Simulation summary

According to r2SCAN, TiNbAu4 (P4/mmm) has a spontaneous magnetization of 0.13 T and a spin polarization at the Fermi level of -3 %.
At the r2SCAN level, Tb2Al3Si2 (C2/m) shows a bare conduction-electron plasma energy E_p of 4.29 eV, a minimum Drude plasma frequency over polarization directions of 3.83 eV, an energy of the lowest-lying plasmon of 15.57 eV, a solar absorptance α_s (opaque) of 42 %, a daylight transmittance of a 10 nm film of 16 % and a hyperbolic bandwidth of 0.00 eV.